Compound, Symmetry, Case, Method, Remark, Strain energy per atom [meV per atom]
Li2Ni3Ga, "R-3m, no. 166", ε_biax = +2% in the (10-10) plane, GGA-PBEsol, doubtful, 6.166